We ran r²SCAN on tetragonal Mn$_2$USi$_2$ (space group I4/mmm) and found that its C$_{abs}$/V of a small sphere in water (400–700 nm) is 15 μm²/μm³ and its C$_{abs}$/V of a small sphere in water (700–1350 nm) is 4.9 μm²/μm³.